1. Ca$_2$BeGe$_2$O$_7$ (P$\bar{4}$2$_1$m): r2SCAN F$_{vib}$(50 K) 76 meV atom⁻¹, F$_{vib}$(100 K) 75 meV atom⁻¹, F$_{vib}$(200 K) 66 meV atom⁻¹, F$_{vib}$(298 K) 51 meV atom⁻¹, F$_{vib}$(600 K) -30 meV atom⁻¹, F$_{vib}$(1000 K) -192 meV atom⁻¹
2. CaCuVTe3 (P21/m): r2SCAN+rVV10 F$_{vib}$(50 K) 22 meV atom⁻¹, F$_{vib}$(100 K) 16 meV atom⁻¹, F$_{vib}$(200 K) -10 meV atom⁻¹, F$_{vib}$(298 K) -47 meV atom⁻¹, F$_{vib}$(600 K) -206 meV atom⁻¹, F$_{vib}$(1000 K) -476 meV atom⁻¹
3. Ba2IrO5 (Pnma): r2SCAN F$_{vib}$(50 K) 54 meV atom⁻¹, F$_{vib}$(100 K) 51 meV atom⁻¹, F$_{vib}$(200 K) 37 meV atom⁻¹, F$_{vib}$(298 K) 14 meV atom⁻¹, F$_{vib}$(600 K) -93 meV atom⁻¹, F$_{vib}$(1000 K) -292 meV atom⁻¹
4. SrPS$_4$ (P$\bar{1}$): r2SCAN+rVV10 F$_{vib}$(50 K) 45 meV atom⁻¹, F$_{vib}$(100 K) 41 meV atom⁻¹, F$_{vib}$(200 K) 24 meV atom⁻¹, F$_{vib}$(298 K) -3 meV atom⁻¹, F$_{vib}$(600 K) -124 meV atom⁻¹, F$_{vib}$(1000 K) -342 meV atom⁻¹
5. manganese vanadium fluoride (MnVF$_5$) (C2/c): r2SCAN+U F$_{vib}$(50 K) 51 meV atom⁻¹, F$_{vib}$(100 K) 49 meV atom⁻¹, F$_{vib}$(200 K) 36 meV atom⁻¹, F$_{vib}$(298 K) 14 meV atom⁻¹, F$_{vib}$(600 K) -91 meV atom⁻¹, F$_{vib}$(1000 K) -288 meV atom⁻¹
6. cesium zinc chloride (Cs$_3$ZnCl$_5$) (I4/mcm): r2SCAN+rVV10 F$_{vib}$(50 K) 19 meV atom⁻¹, F$_{vib}$(100 K) 11 meV atom⁻¹, F$_{vib}$(200 K) -20 meV atom⁻¹, F$_{vib}$(298 K) -62 meV atom⁻¹, F$_{vib}$(600 K) -236 meV atom⁻¹, F$_{vib}$(1000 K) -527 meV atom⁻¹
7. Gd2Si2O7 (P-1): r2SCAN F$_{vib}$(50 K) 82 meV atom⁻¹, F$_{vib}$(100 K) 80 meV atom⁻¹, F$_{vib}$(200 K) 71 meV atom⁻¹, F$_{vib}$(298 K) 56 meV atom⁻¹, F$_{vib}$(600 K) -24 meV atom⁻¹, F$_{vib}$(1000 K) -183 meV atom⁻¹
8. bismuth indium sulfide (Bi$_3$InS$_6$) (R3m): r2SCAN+rVV10 F$_{vib}$(50 K) 28 meV atom⁻¹, F$_{vib}$(100 K) 22 meV atom⁻¹, F$_{vib}$(200 K) -1 meV atom⁻¹, F$_{vib}$(298 K) -34 meV atom⁻¹, F$_{vib}$(600 K) -181 meV atom⁻¹, F$_{vib}$(1000 K) -435 meV atom⁻¹
9. intermetallic La$_3$MgBi$_5$ (P6$_3$/mcm): r2SCAN+rVV10 F$_{vib}$(50 K) 14 meV atom⁻¹, F$_{vib}$(100 K) 5 meV atom⁻¹, F$_{vib}$(200 K) -29 meV atom⁻¹, F$_{vib}$(298 K) -74 meV atom⁻¹, F$_{vib}$(600 K) -259 meV atom⁻¹, F$_{vib}$(1000 K) -564 meV atom⁻¹
10. strontium ruthenium oxide (Sr$_4$Ru$_4$O$_{11}$) (P1): r2SCAN F$_{vib}$(50 K) 54 meV atom⁻¹, F$_{vib}$(100 K) 52 meV atom⁻¹, F$_{vib}$(200 K) 40 meV atom⁻¹, F$_{vib}$(298 K) 20 meV atom⁻¹, F$_{vib}$(600 K) -80 meV atom⁻¹, F$_{vib}$(1000 K) -271 meV atom⁻¹
11. Sb3AsS6 (P21/m): r2SCAN+rVV10 F$_{vib}$(50 K) 30 meV atom⁻¹, F$_{vib}$(100 K) 25 meV atom⁻¹, F$_{vib}$(200 K) 4 meV atom⁻¹, F$_{vib}$(298 K) -28 meV atom⁻¹, F$_{vib}$(600 K) -170 meV atom⁻¹, F$_{vib}$(1000 K) -417 meV atom⁻¹
12. barium tin telluride (Ba$_2$SnTe$_3$) (P$\bar{3}$m1): r2SCAN+rVV10 F$_{vib}$(50 K) 12 meV atom⁻¹, F$_{vib}$(100 K) 2 meV atom⁻¹, F$_{vib}$(200 K) -33 meV atom⁻¹, F$_{vib}$(298 K) -81 meV atom⁻¹, F$_{vib}$(600 K) -273 meV atom⁻¹, F$_{vib}$(1000 K) -587 meV atom⁻¹